Simulation summary

[HSEsol] ZrSnS4, sheet: ionization potential = 7.26 eV
[MS2] MoTe₂, two-dimensional crystal, -0.5% in-plane biaxial strain: ionization potential = 4.98 eV